Computed values

Formula	Case	Theory	Remark	Result
Co(0001) (clean surface)	O atom (bonded to Mo, and to 3 Co of the surface) of intact adsorbed MoOCl4, coverage 1.19 per nm²	PBEsol ΔSCF on r2SCAN+rVV10 geometries	not checked against measurements; at best metastable, as a reacted form is lower	BE(O 1s) + Φ(adsorbate-free surface) − BE(O 1s, O bonded to Mo in MoOCl₄ gas) -3.09 eV
amorphous phase of In-Ga-Zn-O with 10:1:1 cation stoichiometry	O atom (bonded to 3 In at 2.09 to 2.12 Å), defect-free, quenched sample 6	HSE06 on r2SCAN geometries	such values missed their lab check; a learned potential made the glass	nuclear quadrupole coupling constant C_Q of ¹⁷O 5.26 MHz
hydroxylated rutile SnO2(110), with 4.7 terminal OH and 4.7 bridging OH per nm²	reaction O-H* + SnCl2 → O-SnCl* + HCl (first ligand exchange), 1.29 nm² cell	transition-state theory on RPBE//r2SCAN+rVV10	r2SCAN+rVV10 missed its lab check on barriers; a lower path may exist; sensitive to the slab's thickness	log10 r (r in s⁻¹ per free site), from the gas phase at 1 Torr and 300 °C -4.4; log10 r (r in s⁻¹ per free site), from the gas phase at 1 Torr and 400 °C -3.6
bare MgO(100)	surface O atom (bonded to 5 Mg, and to Ga of the adsorbate; 0.2 Å above the adsorbate-free surface's top heavy atom) beside intact adsorbed GaEt3, coverage 0.71 per nm²	r2SCAN on r2SCAN+rVV10 geometries	-	Bader charge on O in the ground state -1.60 e; Bader atomic charge q(O) in the core-hole final state, hole charge counted -0.94 e
hcp Ru symmetric tilt grain boundary with boundary plane (20-21) and tilt axis [1-210]	pulled along its normal at 0 K with the lateral lattice held, 44-site bicrystal 2.7 Å across at its narrowest with boundaries 13 Å apart, 450 eV cutoff, strain counted from the clean bicrystal's length, tension positive	RPBE	not fully relaxed	tensile stress at 15% strain 23.2 GPa
Mo(cyclo[CCHCHCHCH])Cp adsorbed on Mo/Si-terminated tetragonal MoSi2(110)	-	optB88-vdW//rev-vdW-DF2	the same calculation in rev-vdW-DF2 missed its lab check; an adsorbate's ring lies on the surface, and has nearly left its metal	E_form (ref. Mo(s), CH₄(g), H₂(g)) 9.82 eV
amorphous phase of La₂Si₂O₇	reaction Si-O + NH3 → Si-NH2 + H-O of one molecule with one Si-O bond, at one 1.63 Å bond picked for a low transition state, with the attacked Si bonded to 4 O, and the leaving O to 1 Si and 2 La at angles of 100° and 130° to the bond	r2SCAN+rVV10	a learned potential made the glass; other bonds change too; the highest of 3 saddles; rough, as the saddle's unstable mode wasn't resolved; includes a lasting rearrangement of the glass	ZPE correction to the TS energy (relative to the gas-phase molecule and the empty glass) 0.04 eV
HfSi(210) surface reaction CH₃CH₂CH₂CH₃* → CH₃CH₂CH₂CH₂* + H* (Si-terminated slab, cell edges b < c < a)	-	harmonic transition-state theory on RPBE//rev-vdW-DF2	-	log10 of the reverse reaction rate per site in s⁻¹ at unit coverages and 300 °C 10.9; log10 of the probability of reaction per surface impingement from the gas at 300 °C -15.6